We ran HISS on interstitial hydrogen in amorphous indium gallium zinc oxide (In:Ga:Zn = 10:1:1) (mean over sites) (remark: a learned potential made the glass; not checked against measurements; in r2SCAN it would probably ionise first at some sites) and found that its lowest single-jump barrier, M–H → M′–H, charge -1 is 0.92 eV.
When the formation of solid Rh and gaseous 4 PF3 + 1/2 CH4 + 1/4 H2O from gas-phase RhH(PF3)4 + 1/4 CH3CH2OH is calculated with rev-vdW-DF2 (remark: this method missed its lab check, putting depositions too far uphill), the reaction energy (electronic) is 1.47 eV, the reaction free energy at 200 °C with each gas at 1 bar is -1.31 eV, the reaction free energy at 300 °C with each gas at 1 bar is -1.84 eV and the reaction free energy at 400 °C with each gas at 1 bar is -2.37 eV.
We ran r²SCAN-D4//ωB97X-D3(BJ) on the gas-phase dissociative electron attachment e⁻ + CF3CO → CF2CO + F⁻ (parent molecule: trifluoroacetyl radical) (remark: not checked against measurements) and found that its thermochemical onset at 0 K is 0.64 eV.
When a P substitutional on Al in ordered Sc0.125Al0.875N (space group Cm) (an ordered alloy, on the 2a site with 4 N neighbours at a mean 1.91 Å) is calculated with G0W0@r²SCAN + r²SCAN relaxation energies (remark: a charge may not be stable; the host's gap may be too narrow; not converged with the cell's size; not checked against measurements), the (0/1-) charge transition level above the VBM is 4.80 eV and the (1-/2-) charge transition level above the VBM is 4.75 eV.
We ran ωB97M-V without VV10//ωB97X-D3(BJ) on gaseous Al(OSiH3) (name: (siloxo)aluminium) and found that its molecular dipole moment is 0.66 D.
When a Cr substitutional on Si in β-silicon nitride (charge -2, spin 2, about Cs symmetry, nucleus: Si with 4 N at 1.66 to 1.75 Å, 3.01 Å from the atom with the most spin, mean of 2 alike) is calculated with PBEsol on HSE06 geometries (remark: the isotropic part lacks core polarization), the Fermi-contact hyperfine coupling a for silicon-29 is -9.09 MHz and the silicon-29 dipolar hyperfine coupling constant (A∥ − A_iso)/2 is -0.54 MHz.
We ran HSE06 ΔSCF on r²SCAN geometries on the complex formed by a Ga vacancy and a Mg substitutional on Zn in IGZO (InGaZnO4) (space group P2/m) (Ga and Zn ordered in rows, charge -3, atom: O with 1 Ga at 1.86 Å, 1 Mg at 1.96 Å, 1 Zn at 1.96 Å and 1 In at 2.42 Å, 2.0 Å from the defect) (remark: such values missed their lab check) and found that its O 1s BE shift referenced to the same crystallographic site in the pristine host is -1.73 eV and its O 1s core-level shift with respect to the site-averaged pristine bulk value is -1.67 eV.
We ran r²SCAN+rVV10//rev-vdW-DF2 on the surface dissociation step SiCl3N(CH3)2* + * → SiCl2N(CH3)2* + Cl* on Co/Si-terminated CoSi(100) (remark: the same calculation in rev-vdW-DF2 missed its lab check; DFT didn't follow the whole path; the slab's lower magnetic state isn't used) and found that its ETS − E(gas-phase reactant) is -0.91 eV.